Computed values

Li3Zn2 [#166] / DFT (r2SCAN) / nearest neighbours (Zn–Zn) 2.59 Å / nearest neighbours (Li–Zn) 2.63 Å / nearest neighbours (Li–Li) 2.65 Å
Cu3Au4Al [I4/mmm] / DFT (r2SCAN) / states at the Fermi level per eV per atom of its element (Cu 3d) 0.11 / states at the Fermi level per eV per atom of its element (Au 5d) 0.084 / states at the Fermi level per eV per atom of its element (Al 3p) 0.40
Nb3RuZr2 [#194] / DFT (r2SCAN) / permittivity at 633 nm (ε1) -9.2 / permittivity at 633 nm (ε2) 31
Br3H2IY2 [#156] / r2SCAN shifted to the HSE06 gap with spin–orbit coupling / refractive index at 589 nm (across c) 2.25 / refractive index at 589 nm (along c) 2.17
BaF6GaRb [#163] / DFT (r2SCAN) / quadrupole coupling size (Ba) 66.2 MHz / highest NQR line (Ba) 33.1 MHz / field gradient Vzz (Ga) 1.73 ×10²¹ V/m² / field gradient's asymmetry (Ga) 0.00 / quadrupole coupling size (Ga) 7.14 MHz / highest NQR line (Ga) 3.57 MHz
GePt5Sc [#123] / DFT (r2SCAN) / mean Bader charge (Sc) 1.74 e / mean Bader charge (Pt) -0.50 e / mean Bader charge (Ge) 0.78 e
B6Ni12Sc [#166] / DFT (r2SCAN) / volume 9.7 Å³ per atom
Ga2NbO9Sr3 [#164] / DFT (r2SCAN) / log moment slope with log volume 0.17 / hydrostatic bulk modulus 170 GPa
Cl4CoRb2 [#62] / r2SCAN+U+rVV10 shifted to the HSE06 gap / onset of direct absorption at 1 per μm 4.63 eV / calculated onset above band gap 0.09 eV / onset of direct absorption at 10 per μm 4.88 eV / direct absorption at 589 nm 0.00 per μm / efficiency of an ideal solar cell 0.5 μm thick by direct absorption 0.0 %
F2SSn2 [#12] / r2SCAN+rVV10 shifted to the HSE06 gap / refractive index at long wavelengths 2.50 / electronic permittivity 6.27 / refractive index at 589 nm 2.76 / birefringence at long wavelengths 0.506 / birefringence at 589 nm 0.732 / onset of direct absorption at 1 per μm 2.38 eV
C20H32Cl2CuN4O12 [#2] / r2SCAN+rVV10 / nearest neighbours (H–O) 0.97 Å / nearest neighbours (H–C) 1.08 Å / nearest neighbours (N–O) 1.30 Å / nearest neighbours (C–C) 1.37 Å / nearest neighbours (Cu–O) 1.96 Å / nearest neighbours (H–Cl) 2.09 Å
Ge7Si9 [#1] / DFT (r2SCAN) / elastic constant (C11) 179 GPa / elastic constant (C12) 25.5 GPa / elastic constant (C13) 53.6 GPa / elastic constant (C22) 179 GPa / elastic constant (C23) 53.6 GPa / elastic constant (C33) 150 GPa
C7H5Cl2O2Re [#11] / r2SCAN+rVV10 / mean Bader basin volume (Re) 13.5 Å³ / mean Bader basin volume (H) 5.7 Å³ / mean Bader basin volume (C) 10.0 Å³ / mean Bader basin volume (O) 19.3 Å³ / mean Bader basin volume (Cl) 30.2 Å³
NpO12Pa3Rb4 [#229] / r2SCAN shifted to the HSE06 gap / onset of direct absorption at 10 per μm 5.28 eV / direct absorption at 589 nm 0.00 per μm / efficiency of an ideal solar cell 0.5 μm thick by direct absorption 0.0 %
CCr2N [#25] / DFT (r2SCAN) (remark: metallic, and in good metals electrons carry most of the heat) / bulk over shear modulus 1.22 / longitudinal sound speed 10.2 km/s / transverse sound speed 6.39 km/s / mean sound speed 7.03 km/s / Debye temperature 1044 K / minimum lattice thermal conductivity 3.2 W/(m K)
Ni3RhO6 [R-3] / hybrid DFT (HSE06) / calculated gap of one spin 4.14 eV
SrCePd2Sb2 [P-3m1] / r2SCAN+rVV10 / volume 25.5 Å³ per atom
Cl8NSc5 [#12] / DFT (r2SCAN) / elastic constant (C46) 1.8 GPa
AgCsSSe2Zr [#11] / r2SCAN+rVV10 / quadrupole coupling size (S) 9.96 MHz / highest NQR line (S) 5.49 MHz
AlMnNi2 [#123] / DFT (r2SCAN) / interband ε2 (0.5 eV) 32 / interband ε2 (0.75 eV) 33 / interband ε2 (1 eV) 25 / interband ε2 (1.25 eV) 18 / interband ε2 (1.5 eV) 16 / interband ε2 (2 eV) 14
C17H14FNO3 [#4] / r2SCAN+rVV10 / nearest neighbours (C–H) 1.08 Å / nearest neighbours (C–O) 1.20 Å / nearest neighbours (C–N) 1.38 Å / nearest neighbours (C–C) 1.39 Å / nearest neighbours (C–F) 1.40 Å
CoGaMnRh [#216] / DFT (r2SCAN) / plasma frequency 3.48 eV / rms Fermi velocity 4.94 ×10⁵ m/s / resistivity times mean free path 20.6 ×10⁻¹⁶ Ω m²
MnO5PaRb [#9] / r2SCAN+U / sizes of spin moments (with spin-orbit coupling, Mn) 2.42 μB / net spin moment (with spin-orbit coupling) 3.00 μB per formula unit
C18H14N2O5 [#36] / r2SCAN+rVV10 shifted to the HSE06 gap / onset of direct absorption at 1 per μm 3.50 eV / calculated onset above band gap 0.03 eV / onset of direct absorption at 10 per μm 3.54 eV / direct absorption at 589 nm 0.00 per μm / efficiency of an ideal solar cell 0.5 μm thick by direct absorption 1.3 %
AuAsO3 [C2/m] / DFT (r2SCAN) / formation energy -0.83 eV per atom
AlPt3Zn2 [#65] / DFT (r2SCAN) (remark: metallic, and in good metals electrons carry most of the heat) / bulk over shear modulus 2.49 / longitudinal sound speed 4.60 km/s / transverse sound speed 2.35 km/s / mean sound speed 2.63 km/s / Debye temperature 324 K / minimum lattice thermal conductivity 0.88 W/(m K)
A15 PdV3 [#223] / DFT (r2SCAN) / permittivity at 633 nm (ε1) -11 / permittivity at 633 nm (ε2) 36
Ag8Sc2Zn [#12] / DFT (r2SCAN) / plasma frequency 4.35 eV / rms Fermi velocity 5.72 ×10⁵ m/s / resistivity times mean free path 15.8 ×10⁻¹⁶ Ω m² / lowest plasma frequency 3.94 eV / highest plasma frequency 4.56 eV / resistivity times mean free path along best axis 14.7 ×10⁻¹⁶ Ω m²
K2LiTe2 [C2/m] / r2SCAN+rVV10 / hole mass (along b) 0.53 m_e / hole mass (at 6° from [10−1]) 4.6 m_e / hole mass (at 11° from [101]) 7.1 m_e
KO8P2U [#148] / r2SCAN+U / nearest neighbours (P–O) 1.48 Å / nearest neighbours (U–O) 2.15 Å / nearest neighbours (K–O) 3.03 Å
AgAuBaSr [#38] / DFT (r2SCAN) / bulk modulus 32 GPa
NiPuS3Tl [#63] / DFT (r2SCAN) / spin polarisation of current 100 %